Calculated properties

clean (110)-oriented RuAl surface, surface Al atom (bonded to 6 Ru and 3 Al, and to F of the adsorbate; level with the adsorbate-free surface's top heavy atom) beside reacted SiF4 (split into F3Si (on Ru) and F (on Al and Ru)), 1.00 nm⁻² coverage | PBEsol ΔSCF on r²SCAN+rVV10 geometries (remark: its lab check passed, but had no case like this; other products may be lower) | E_B(Al 2p3/2) − E_B(substrate Al 2p3/2) 0.74 eV
clean tungsten (110) surface, inhibitor layer of hexanethiol (bound by HexSH → C6H13S* + ½ H2), A = 1.48 nm² per cell | rev-vdW-DF2//r²SCAN+rVV10 (remark: r2SCAN+rVV10 missed its lab check on layers' densities and losses) | ΔE per molecule added, θ = 0 → 0.7 nm⁻² -2.76 eV | ΔE per molecule added, θ = 0.7 → 1.3 nm⁻² -2.91 eV | ΔE per molecule added, θ = 1.3 → 2 nm⁻² -2.76 eV | ΔE per molecule added, θ = 2 → 2.7 nm⁻² -2.73 eV | ΔE per molecule added, θ = 2.7 → 3.4 nm⁻² -2.44 eV | ΔE per molecule added, θ = 3.4 → 4 nm⁻² -2.86 eV
hydrogenated amorphous silicon carbonitride (a-SiCN:H, 21 at.% H, Si46N32C26H28 cell), one CO2 molecule | r²SCAN on r²SCAN+rVV10 geometries (remark: not checked against measurements; the glass is a bond-switching model; for the intact gas, which may also react with the glass; in some cells counted from a lower form of the glass) | energy of solution at the energetically preferred site (w.r.t. the free gas, negative means bound, median of 5 model cells) -0.07 eV
a shorted capacitor of polar (Pca21) Hf0.5Zr0.5O2 (001) between Mo(110) electrodes, 8 cation planes thick, ordered alloy, bcc Mo strained to fit the film, abrupt single-domain model, polarization counted from cubic fluorite, with Ta in place of all the outermost cations and 1/2 O added for each outermost cation at its top interface, polarized away from the top interface, at the interface that the polarization points away from | r²SCAN+rVV10 (remark: not checked against measurements; the film reconstructed here) | vertical distance between the outermost film cations and the electrode's surface plane 2.76 Å | buckling of the first electrode layer 0.36 Å | Bader charge summed over the near half of the electrode, per interface area 4.69 e/nm² | mean QTAIM charge of the outermost O atoms in the film -1.20 e | maximum height of the film's O atoms above its outermost cation plane 1.40 Å
nickel monoaluminide (NiAl) (Pm-3m), Ni on Al's site paired with one Al vacancy | GGA-PBEsol (remark: not checked against measurements; its lowest form is Ni vacancy plus 2 × Ni on Al's site) | E_bind (energy cost of separating the pair) for Ni vacancy and 2 × Ni on Al's site 0.22 eV
adsorbed SiCl on Ni/Si-terminated NiSi(111) | RPBE//rev-vdW-DF2 (remark: the same calculation in rev-vdW-DF2 missed its lab check) | E_form (ref. SiH4(g), HCl(g), H2(g)) -1.41 eV
amorphous Al2O3 with 7.2 OH per nm², reaction O-H* + MoO2Cl2 → O-MoO2Cl* + HCl at a full inhibitor layer of methanesulfonic acid (bound by MeSO3H + OH* → CH3SO3* + H2O; 3.6 per nm²), less one molecule per cell,, 1.11 nm² cell, gas at 10 Pa | transition-state theory on HSE06-D3(BJ)//r²SCAN+rVV10 (remark: not checked against measurements; one patch of a glass that a learned potential made; the slab has a lower form; with estimated vibrations) | activation energy for reaction out of the adsorbed state from the Arrhenius equation at 400 °C 1.23 eV | lg(k/s⁻¹) for the reaction starting from the adsorbed state, 400 °C 4.0 | log10 of the reaction probability per surface collision at 400 °C -3.5
gallium arsenide (GaAs) (F-43m), recoiling As atom, primary knock-on atom with 4 bonds to Ga, given 27.1 eV of kinetic energy roughly 3° from [110], 33° from head-on with a bonded neighbor, aimed 0.2 Å wide of the As atom 4.0 Å ahead, one 144-atom simulation at 0 K | PBEsol on r²SCAN geometries (remark: not checked against measurements) | maximum potential energy along the trajectory relative to the perfect crystal 17.41 eV